Calculated properties

At the r²SCAN+rVV10 level, Sr3SbAs2 (P-62m) shows an electric field gradient V_zz at Sb of 43.9 ×10²¹ V/m², a η_Q(Sb) of 0.00, a Sb quadrupolar coupling constant C_Q (absolute value) of 576 MHz, a maximum antimony nuclear quadrupole resonance (NQR) frequency of 173 MHz, an electric field gradient V_zz at As of 34.1 ×10²¹ V/m² and a η_Q(As) of 0.00.